Simulation summary

[HSE06] Si, Mo_{Si} center, spin state with total moment 2 μB for defect charge 0 and 1 μB for defect charge -1 (remark: such barriers missed their lab check, and real ones can be far lower): classical electron trapping barrier from configuration-coordinate potential energy curves, defect charge 0 before capture = 0.01 eV, Eb (Marcus), electron capture, q = 0 = 0.01 eV
[HSE06] OZn, Sb_{Zn} center, charge +2, spin 1/2, about C3v symmetry, nucleus: Sb with 4 O at 1.99 Å, part of the defect and with the most spin (remark: this charge is never the stable one): CQ(¹²¹Sb) = -30.8 MHz, asymmetry of the EFG tensor = 0.00, integrated spin magnetization in the atom's Voronoi volume = 0.230 electrons, PAW-sphere s spin population of the atom = 0.233 electrons, p-orbital spin population in the atom's PAW sphere = -0.038 electrons, Nd↑ − Nd↓ in the atom's PAW sphere = -0.002 electrons
[PW6B95-D3(BJ)//ωB97X-D3(BJ)] the gas-phase reaction Si(CH3)3(N(CH3)2) + B(OH)(OSiH3)2 → Si(CH3)3(OB(OSiH3)2) + HN(CH3)2, second reactant: a molecular model of boron's hydroxyl; surface modeled: silica (remark: not checked against measurements; part of the path wasn't followed, so the barrier may be higher): activation enthalpy ΔH‡ at 298 K for the singlet pathway from isolated reactants = 40.0 kJ/mol
[rev-vdW-DF2] N2H4 on the (111) surface of nickel (remark: this method missed its lab check on binding energies): adsorption Gibbs free energy ΔG_ads(T, p) at T = 200 °C and p = 10 Pa, harmonic approximation = 0.00 eV, adsorption Gibbs free energy ΔG_ads(T, p) at T = 300 °C and p = 10 Pa, harmonic approximation = 0.26 eV, adsorption Gibbs free energy ΔG_ads(T, p) at T = 400 °C and p = 10 Pa, harmonic approximation = 0.51 eV
[HSE06//r2SCAN+rVV10] rearranged form of α-cristobalite SiO2(101) with NH2, after replacing 1.2 NH2 per nm² by Cl, reaction NH2(surface) + HCl(g) → Cl(surface) + NH3(g), 1.63 nm² surface cell (remark: not checked against measurements; the surface is metastable, as it has a lower form): mean reaction energy between zero coverage and this coverage = -0.31 eV, mean reaction energy between 0.6 nm⁻² and this coverage = -0.36 eV
[r2SCAN+rVV10] NH2/monolayer WS2, freestanding, molecularly adsorbed at 0.72 per nm² (remark: not checked against measurements): E_ads (negative for stable adsorption) = -0.18 eV
[ωB97X-D3(BJ)] gas-phase reaction Rh(acac) + Si2H6 → Rh(SiH3)2(acac), acac: acetylacetonate (remark: a species has a lower, rearranged form; the bond is only partly broken in the product): Hirshfeld charge at the Rh center of the product = 0.19 e
[transition-state theory on ωB97M-V//PBE0-D3(BJ)] gas-phase reaction Zr(NEtMe)4 → Zr(NHMe)(NEtMe)3 + C2H4 (remark: not checked against measurements): base-10 logarithm of the high-pressure limiting rate constant (in s⁻¹) at 200 °C = -16.5, base-10 logarithm of the high-pressure limiting rate constant (in s⁻¹) at 300 °C = -11.3, base-10 logarithm of the high-pressure limiting rate constant (in s⁻¹) at 400 °C = -7.6
[r2SCAN+rVV10] vitreous CaMgSi2O6, reaction Mg-O + H2O → Mg-OH + H-O of one molecule with one Mg-O bond, at one 2.01 Å bond picked as typical, with the attacked Mg bonded to 6 O, and the leaving O to 1 Si, 2 Mg and 1 Ca at angles of 100°, 110° and 126° to the bond (remark: this method missed its lab check on reaction energies; a learned potential made the glass; other bonds change too; the search is unsure in glasses with a metal; the attacked bond doesn't fully break): energy of reaction from the separated gas molecule and glass, negative when energetically favored = 0.69 eV
[r2SCAN+rVV10] Nb on Hf's site beside a vacancy of S in free-standing monolayer 1T-HfS2 (remark: depends on the cell's size; not checked against measurements): formation energy when neutral (from bcc Nb, hcp Hf and α-S) = 5.63 eV
[r2SCAN+rVV10] (2×1)-reconstructed Si0.5Ge0.5(100) with each dimer atom capped by one H, reaction Ge-H* + HfCl4 → Ge-Cl* + HfHCl3, 1.22 nm² supercell (remark: one random arrangement of the alloy): Ge–Cl separation at the saddle point for the bond that forms = 2.45 Å, Hf–H separation at the saddle point for the bond that forms = 1.88 Å, dTS(Ge–H) of the bond cleaved in the reaction = 2.05 Å, minimum possible magnitude of the transition state's imaginary frequency = 59 cm^-1
[ωB97M-V//ωB97X-D3(BJ)] product complex of the gas-phase protolysis CoCp(CO)2 + HCl → CoCl(CO)2 + CpH, spin-zero state (remark: not checked against measurements): H(298 K) − ΣH(free reactants, 298 K) = 16.0 kJ/mol
[optB88-vdW//rev-vdW-DF2] reaction MeCpH* → (MeCp)* + H* on Sc/Si-terminated ScSi(010) (axes c < a < b), MeCpH: 1-methylcyclopentadiene (remark: the same calculation in rev-vdW-DF2 missed its lab check): transition-state energy relative to the adsorbed reactant = 0.25 eV, ETS − E(gas-phase reactant) = -1.32 eV
[DD-PBE0 on HSE06 geometries] β-N4Si3 (#176), P_{Si}-H_{i} pair, charge -1, spin 1/2, about C1 symmetry, nucleus: P with 2 N at 1.74 to 1.76 Å, part of the defect and with the most spin (remark: this charge is never the stable one): integrated spin magnetization in the atom's Voronoi volume = 0.596 electrons
[HSE06 ΔSCF on r2SCAN+rVV10 geometries] pristine surface of amorphous InGaZnO4, C atom (in C4H10Al; bonded to 3 H and C; C-C 1.53 Å) of reacted AlEt3 (split into C4H10Al (on O) and C2H5 (on Ga)), areal coverage of 0.86 per square nanometer (remark: not checked against measurements; one small patch, and a learned potential made the glass; other products may be lower): EB(C 1s) − EB(C 1s of C bonded to 3 H and C in gaseous AlEt3) = -0.67 eV
[ωB97M-V without VV10//ωB97X-D3(BJ)] gaseous Sn(OtBu)2, name: bis(tert-butoxo)tin (remark: not checked against measurements): mean static electronic polarisability = 22.3 Å3
[ωB97M-V/SMD//B3LYP-D4] the aqueous cleavage of the Si-O bond of Si(OH)2F-OSiH3 (a cluster model of SiO2) by water (helped by F⁻), 3 further explicit waters, etchant at 1 mol/L, associative path (remark: this method missed its lab check): largest free energy barrier at 25 °C measured from the reactants or any preceding minimum = 39.2 kJ/mol, log10 of the Eyring rate constant per bond (s⁻¹) at 25 °C and 1 M etchant = 5.9, log_10 of the per-bond second-order Eyring rate constant (M⁻¹ s⁻¹) at 25 °C in the dilute limit = 5.9
[HSE06 (relaxed in HSE06)] one added water molecule (whole or as two hydroxyls) in amorphous In-Zn oxide (In:Zn = 1:3), at a site beside a void where it rests at charge 0 as two hydroxyls, with O bonded to Zn at 2.01 Å, Zn at 2.04 Å, Zn at 2.06 Å, and O bonded to Zn at 2.04 Å, Zn at 2.08 Å, Zn at 2.09 Å, Fermi level at the conduction band minimum, against water vapour (remark: a learned potential made the glass; not checked against measurements, and a related check on crystals missed; without dispersion; one site in one model): defect formation energy E^f[X^q] for q = 0 = -1.32 eV
[ωB97M-V//ωB97X-D3(BJ)] gaseous YCp, name: (cyclopentadienyl)yttrium (remark: a ground state's spin is unsure): Y 5s weight in the hole orbital created by vertical ionization = 84 %, Y 4d weight in the hole orbital created by vertical ionization = 8 %, weight of the vertical-ionisation hole orbital outside the span of the occupied free-atom shells = 7 %, root-mean-square radius of the orbital emptied on vertical ionisation = 2.2 Å
[LAK + Boltzmann transport] clean Hf-terminated HfAl(010) surface (CrB-type structure), termination with the outermost layer 1.00 Å above the (Al) layer beneath it, primitive surface unit cell (remark: the same calculation in r2SCAN missed its lab check on pure metals): 1 − p, with p the Fuchs specularity parameter (0 for specular reflection) = 0.080, dρ/d(1/t) per surface in the thick-film limit, averaged over transport directions = 1.50 μΩ cm nm, resistivity size-effect coefficient per surface, Δρ × t, thick-film limit, transport along [100] = 0.33 μΩ cm nm, resistivity size-effect coefficient per surface, Δρ × t, thick-film limit, transport along [001] = 2.67 μΩ cm nm, diffuse scattering fraction 1 - p before relaxation (0 for specular scattering) = 0.060, resistivity size-effect coefficient per surface, Δρ × t, thick-film limit, diffuse limit (p = 0) = 18.77 μΩ cm nm
[CCSD(T)//ωB97X-D3(BJ)] dipolar dissociation (DD) channel e⁻ + WF2Cl → Cl⁻ + [WF2]⁺ + e⁻ (gas phase) (remark: not checked against measurements): thermochemical threshold at 0 K = 8.91 eV
[B3LYP-D4/C-PCM] F⁻ attack on Si(OH)2F-CH2SiH3 (a cluster representing SiC or SiCO) with Si–C cleavage in water, 3 additional explicit water molecules, 1 M etchant, associative mechanism (remark: this method missed its lab check): Gibbs free energy at 25 °C of the upper point relative to the lower point (points taken from the ωB97M-V barrier) = 165.7 kJ/mol
[harmonic transition-state theory on RPBE//rev-vdW-DF2] H-transfer step from adsorbed CH3NCH2 to the Ir(111) surface, CH3NCH2* → CH2NCH2* + H*: decadic logarithm of the forward rate coefficient in s⁻¹ at 200 °C = 4.8, decadic logarithm of the forward rate coefficient in s⁻¹ at 300 °C = 6.3, decadic logarithm of the forward rate coefficient in s⁻¹ at 400 °C = 7.3, log10 of the site-normalized backward rate constant in s⁻¹ at unit coverages, 300 °C = 7.5, base-10 logarithm of the reactive sticking coefficient at 300 °C = -5.3
[RPBE at r2SCAN's lattice] AsGa, B_{Ga} center, 0 charge state, Td symmetry: ⟨d(B–As)⟩ (defect B, 4 neighbors, 64-site cell, 1 k-point) = 2.163 Å
[TASK on r2SCAN geometries] 4H-SiC (P63mc) with P on 2.78% of the Si sites (1.3×10²¹ cm⁻³), periodic array of neutral dopants, site beside 4 C (quasi-cubic), at the undoped r2SCAN lattice, site symmetry 3m, no spin-orbit coupling (remark: not checked against measurements; another form is close in energy, and other methods may prefer it; the Fermi level is uncertain): εF − εc = 0.418 eV
[r²SCAN] a-InGaZnO (In:Ga:Zn = 2:1:1), O atom (bonded to 2 In, 1 Ga and 1 Zn; 3.49 Å from the defect) at an O vacancy (charge +2; the missing O was bonded to 2 Ga and 1 Zn; nearest metals Zn at 2.0 Å, Ga at 2.2 Å, Ga at 2.3 Å, Ga at 2.5 Å and Ga at 3.3 Å) (remark: such values missed their lab check; a learned potential made the glass): ¹⁷O quadrupole coupling C_Q (eQV_zz/h) = 2.26 MHz, asymmetry ηQ of the quadrupole coupling tensor = 0.45
[optB88-vdW//rev-vdW-DF2] IrAl(110), Al/Ir-terminated: C2H6* → 2 CH3* (remark: not checked against measurements): ΔE of reaction with adsorbates at infinite separation = 0.40 eV
[r2SCAN + defect scattering theory] CoSi2 (#225), off-center Ti on Co's site (remark: not checked against measurements): residual resistivity increase per at.% of defects, dilute limit = 17.7 μΩ cm per at.%
[r2SCAN+rVV10] wurtzite GaN with Lu on 16.7% of the cation sites, (0001) film at -2% biaxial strain, one quasi-random Ga40Lu8N48 cell: average Born effective charge of Ga perpendicular to the c axis = 2.65 e, mean c-axis Born effective charge of Ga = 2.78 e, average Born effective charge of Lu perpendicular to the c axis = 2.88 e, mean c-axis Born effective charge of Lu = 3.08 e, average Born effective charge of N perpendicular to the c axis = -2.68 e, mean c-axis Born effective charge of N = -2.83 e
[r2SCAN+rVV10] Ni-for-Pd substitution in suspended single-layer penta-PdS2: favored charge state with the Fermi energy at the gap centre = 0.00 e
[r2SCAN+SOC + Boltzmann transport with a constant relaxation time] D022 Ga3Hf, geometry optimized at the r²SCAN level (remark: the same calculation in r2SCAN missed its lab check on Hall coefficients for a constant mean free path; the mean Hall coefficient's sign depends on the scattering that is assumed): ordinary low-field Hall coefficient RH for B ∥ a at 295 K (negative for electrons) = -0.433 ×10⁻¹⁰ m³/C, RH (ordinary, B → 0, B ∥ c, T = 295 K, negative if electron-like) = 0.563 ×10⁻¹⁰ m³/C, ordinary RH at 295 K (low-field limit, directional average, negative if electron-like) = -0.101 ×10⁻¹⁰ m³/C
[transition-state theory on rev-vdW-DF2//r2SCAN+rVV10] pristine Pt(111), reaction HfCpCl3 → C5H4Cl3Hf* + H* (by C-H scission; HfCpCl3 = trichloro(cyclopentadienyl)hafnium), 1.07 nm² surface unit cell, gas-phase pressure of 10 Pa (remark: this method missed its lab check on sticking probabilities; assumes that the H is carried off; its electronic state is in doubt; with estimated vibrations): log10 of the net rate per site in s⁻¹ at 150 °C, ignoring competing reactions = 4.1, log10 of the net rate per site in s⁻¹ at 250 °C, ignoring competing reactions = 4.1, log10 of the net rate per site in s⁻¹ at 350 °C, ignoring competing reactions = 3.8, log10 of the net rate per site in s⁻¹ at 450 °C, ignoring competing reactions = 3.2